Compound; Symmetry; Case; Functional; Remark; Result
MnIr3; P-6m2; (11-20) surface, 5.4 Å film; PBEsol; doubtful; "mean distance to the closest neighbouring atom 2.531 Å; height difference between the highest and lowest nuclei in the film 3.885 Å; minimum distance between any two atoms 2.488 Å"
CrGaSe3; P2_1/m, #11; 2D sheet, 1L nanosheet; HISS; -; magnetic moment per atom 0.60 Bohr magnetons per atom
rock-salt TiN; -; -; optB88-vdW; -; DOS near E_F (about ±0.4 eV) 0.425 states/eV per atom
NbAu2; P6/mmm, #191; palladium-on-niobium substitution (PdNb), on 1 of 9 sublattice sites; PBEsol; -; DOS near E_F (about ±0.4 eV) 0.442 states/eV per atom
ScGa2Al3N6; P3m1, #156; neutral nitrogen vacancy defect (VN) (site 2 of 6), 36-atom cell, chemical potentials of the pure elements; AM05; doubtful: it includes the strain energy of another functional's geometry; energy of formation 4.50 eV
MgVI4; P2/m, #10; 2D sheet, 2 monolayers; MS1; -; magnetic moment per atom 0.50 Bohr magnetons per atom
MoInO4(0 1 0); Cmmm, #65; t_film = 6.8 Å; PBEsol+U+SOC; -; CBM depth below vacuum 5.03 eV
ordered Cd0.5Hg0.5Te; Fdd2, #43; -; HSE06; -; "a-axis length 9.277 Å; b 9.279 Å; c-axis length 13.14 Å; ρ_calc 6.670 g/cm^3; mean distance to the closest neighbouring atom 2.842 Å; average distance d_avg from Te to the 4 nearest atoms 2.843 Å"
Ca2PbBr6(10-10); P-31m, #162; t_film = 12.6 Å; r²SCAN; -; CBM depth below vacuum 2.54 eV
IrCo3Ni2; P3m1; (11-20) surface, 7.7 Å film; HSE06; doubtful: the run may have ended in a false, metastable or unconverged electronic or spin state; max. atomic spin moment m_s 2.296 μ_B
La3PdGa3Ge2(10-10); P-62m, #189; t_film = 6.3 Å; MACE-MPA-0 (machine-learned potential); -; E_surf 0.85 J m⁻²
MgSc4AgZn2(11-20); R-3m, #166; t_film = 11.9 Å; optB88-vdW; -; work function 4.01 eV